Within HSE06 on r²SCAN geometries, Mn-substituted InGaZnO4 (R3m, 11.1% of the Zn sublattice, 1.4×10²¹ cm⁻³) (Ga and Zn on separate crystal planes, periodically arranged neutral dopants, cell fixed to the undoped r2SCAN one, spin-orbit interaction omitted) (remark: not checked against measurements; the valence band edge is ill-defined) is found to have a calculated mean energy of the third-lowest majority-spin Mn d level in the gap (above the valence band edge) of 1.43 eV, a calculated bottom of the third-lowest majority-spin Mn d level in the gap (above the valence band edge) of 1.42 eV, a calculated top of the third-lowest majority-spin Mn d level in the gap (above the valence band edge) of 1.44 eV, a filling of the third-lowest majority-spin Mn d level in the gap of 100 % and a share on Mn of the third-lowest majority-spin Mn d level in the gap of 62 %.